Calculated properties

| Compound | Symmetry | lab value | Functional | Result |
|---|---|---|---|---|
| monoclinic NbS₂Cl₂ | C2/m | band gap = 1.89 eV (single crystal, 298 K, indirect, optical absorption) | r2SCAN+D4 | computed bandgap energy 1.67 eV |
| Cd3ZnO4 | Pmn21 | - | r2SCAN+rVV10 | cell volume per atom 14.8 Å^3/atom |